Computed values

RuAl in Pm-3m, interstitial C, CsCl type structure, 108-site supercell by DFT (r2SCAN) → highest principal value of the elastic dipole tensor 18.6 eV